Within r2SCAN+D3(BJ)-ATM, BaSrTa2N2O4 (#107) is found to have a volume of 14 Å^3/atom.

Within HISS, CrCu3TeSe3 (#160) is found to have a volume of 24 Å^3/atom.

In4Bi (#164) (-1.6% [1-100] uniaxial strain) was studied in DFT (PBEsol), where its volume equals 27 Å^3/atom.

NaCu2AsTe4 (I-42m) was studied in DFT (r2SCAN), where its volume equals 30 Å^3/atom.

ZrS2 (#166) (ε_biax = +1.5% in the (0001) plane) was studied in r2SCAN+D3(BJ), where its volume equals 24 Å^3/atom.

Within OFR2, RbNaMg2As2 (#99) is found to have a volume of 26 Å^3/atom.

Within PET-OMat-S (machine-learned potential), ScCu2InO4 (#164) is found to have a volume of 14 Å^3/atom.

Within MACE-MPA-0 (machine-learned potential), KRhO2 (#160) is found to have a volume of 13 Å^3/atom.

Within DFT (PBEsol), RbKPb2Sb2 (#99) is found to have a volume of 39 Å^3/atom.

Within r2SCAN+rVV10, LaNiGe2Si (#107) is found to have a volume of 18 Å^3/atom.

Pd3In2Ge (#191) was studied in DFT (LDA), where its volume equals 19 Å^3/atom.

Within hybrid DFT (HSE06), ordered Sn0.5Si0.5S2 (#82) is found to have a volume of 26 Å^3/atom.

Sc2GeTe4 (C2/m) was studied in DFT (LDA), where its volume equals 28 Å^3/atom.

Within DFT (PBEsol), CdHg2Zn2S5 (#160) is found to have a volume of 23 Å^3/atom.

Ba2TaSnO6 (#123) was studied in WC, where its volume equals 14 Å^3/atom.

Within DFT (LDA), Al5As3Se3 (#25) is found to have a volume of 23 Å^3/atom.

MgAgSeSO6 (#8) was studied in DFT (PBEsol), where its volume equals 14 Å^3/atom.

Within DFT (r2SCAN), CaIn2Bi (C2/m) is found to have a volume of 28 Å^3/atom.

hexagonal delafossite YCuO2 (-0.8% [0001] uniaxial strain) was studied in MS-B86bl, where its volume equals 16 Å^3/atom.

Within PBEsol+D3, NaLiSrBr4 (#8) is found to have a volume of 29 Å^3/atom.

Within DFT (LDA), CsTl2BiF6 (R3) is found to have a volume of 21 Å^3/atom.

Au4Mg3In5 (#215) was studied in DFT (PBEsol), where its volume equals 22 Å^3/atom.

Cs4CuAu2Ag (Pmm2) was studied in HISS, where its volume equals 43 Å^3/atom.

MgSn2GeO4 (I4mm) was studied in rVV10, where its volume equals 17 Å^3/atom.